DFT results

CMgN₂ in R-3m, rhombohedral, (01-12) surface
functional: r²SCAN+rVV10
IP: 5.65 eV

FeO₈P₂SrZn in P-1, triclinic, (0 1 0) surface
functional: r2SCAN
IP: 4.43 eV

Ca2NCl in R-3m, (10-14) surface
functional: r²SCAN+rVV10
IP: 3.53 eV

M'-O₄TaY in P2/c, monoclinic, (0 1 0) surface
functional: r2SCAN
IP: 7.87 eV

AgMg2AlTe4 in I-42m, (102) surface
functional: r²SCAN+rVV10
IP: 5.64 eV

Ba2La2MgTi3O12 in R-3m, (11-26) surface
functional: r2SCAN
IP: 5.63 eV

BaSr2PbF8 in R-3m, (10-14) surface
functional: r2SCAN
IP: 6.61 eV

O₅Pb₃Sn in P2₁, monoclinic, (1 0 1) surface
functional: r²SCAN+rVV10
IP: 5.69 eV

wolframite-type InO₄V, (0 1 0) surface
functional: r2SCAN
IP: 7.63 eV

Ir3S8 in R-3, (02-21) surface
functional: r²SCAN+rVV10
IP: 6.03 eV

PbLa2Te4 in I-42d, (100) surface
functional: r2SCAN
IP: 4.89 eV

Ag₃PmTe₃ in R-3, rhombohedral, (11-23) surface
functional: r2SCAN
remark: 4f levels left out
IP: 5.07 eV

Al4SiC4 in Pnma, (011) surface
functional: r2SCAN
IP: 4.26 eV

Bi2In3GaS9 in P21/m, (101) surface
functional: r²SCAN+rVV10
IP: 5.34 eV

MgNi₂O₃ in Immm, orthorhombic, (1 0 3) surface
functional: r²SCAN+U
IP: 5.10 eV

NaGeSbO5 in C2/c, (100) surface
functional: r²SCAN+rVV10
IP: 6.90 eV

AlCdSbTe in Pca2₁, orthorhombic, (0 1 0) surface
functional: r²SCAN+rVV10
IP: 5.09 eV

Li₁₂Na₃O₁₆RbSi₄ in I4/m, tetragonal, (0 0 1) surface
functional: r2SCAN
IP: 4.88 eV

Sr2AuBi in Fm-3m, (111) surface
functional: r²SCAN+rVV10
IP: 2.91 eV

paulmooreite (As₂O₅Pb₂), (1 0 0) surface
functional: r2SCAN
IP: 5.75 eV

CaCoOS in P6₃mc, hexagonal, (10-10) surface
functional: r²SCAN+rVV10
IP: 4.79 eV

Ba2ZnGe2O7 in P-421m, (101) surface
functional: r2SCAN
IP: 5.52 eV

Cs2PtC2 in P-3m1, (10-10) surface
functional: r2SCAN
IP: 1.39 eV

Al₂CaS₄ in Imma, orthorhombic, (0 0 1) surface
functional: r2SCAN
IP: 6.80 eV